A pair made of a Si-on-Al substitution and a Mg-on-Al substitution in theta-Al2O3 (charge -1, spin 1/2, on the Al site with 4 O at a mean 1.77 Å and the Al site with 6 O at a mean 1.93 Å, about C1 symmetry, nucleus: O with 1 Si at 1.71 Å and 2 Al at 1.87 to 1.90 Å, 1.71 Å from the atom with the most spin) was studied in r2SCAN on HSE06 geometries (remark: this charge is never the stable one; in a test radical the isotropic part was over 25% off the all-electron value), where its isotropic ¹⁷O hyperfine coupling a equals -122 MHz and its axial ¹⁷O hyperfine coupling b (A∥ = a + 2b) equals -9.73 MHz.